Simulation summary

EuRh6Si4 (P-6m2) | r²SCAN | saturation magnetic polarisation J_s: 0.49 T | spin polarization at E_F: 51 %
cubic Sr₃PN (Pm3̄m, No. 221) | r2SCAN+rVV10 | convex hull distance ΔE_hull: 61 meV/atom | cohesive energy E_c: 3.86 eV per atom | ρ_calc: 4.02 g/cm3